With r2SCAN+rVV10, we obtain for the tetragonal K2NiO2(110) surface [I4/mmm, no. 139] (11.1 Å film) a largest atomic spin magnetic moment of 1.329 Bohr magnetons.
Calculations on a (110)-oriented film of InMnI3 (about 8 Å thick (on the ordered crystal's own axes)) with TASK (remark: not the ground state) yield a largest atomic spin magnetic moment of 4.535 Bohr magnetons.